First-principles data

| compound | symmetry | system | theory | remark | computed VBM–CBM gap [eV] | measured |
|---|---|---|---|---|---|---|
| AlNi8Gd2Ge | Immm | - | HSE | - | 0.00 | - |
| NbLa3O7 | Cmcm | - | MS1 | - | 3.40 | NbLa3O7 (phase not stated): band gap = 3.9 eV (powder) |
| NiCo5Fe2 | I4/mmm | uniaxial strain ε = -3% along [001] | HSE | - | 0.00 | - |
| beta-Y2NCl3 | - | uniaxially strained by +2.4% along [010], zero transverse strain | HSE | - | 3.13 | - |
| C8H6Cl4 | P-1 | at the lattice parameters of C8H6Br4 | rVV10 | - | 3.19 | - |
| P2TeSeS | C2/m | - | rMS-RPBEl | - | 0.67 | - |
| InB3N4 | Cm | - | GFN1-xTB (tight binding) | doubtful: it relaxed to a cell whose proportions differ from the given one's by over 8% | 0.00 | - |
| Ni7PdPtRu3 | Fmmm | - | r²SCAN | - | 0.00 | - |
| stannite-type InMn2CuSe4 | I-42m | uniaxial strain ε = +1% along [110] | TASK | - | 1.64 | - |
| Ga3Al5As8 | Pmm2 | - | M11 | - | 5.73 | - |
| IrLaMgGe2 | I-4m2 | uniaxially strained by +3.6% along [001], zero transverse strain | rMGGAC | - | 0.00 | - |
| CuNCO | Cm | +1.2% uniaxial strain along [010] | r²SCANh | - | 3.41 | - |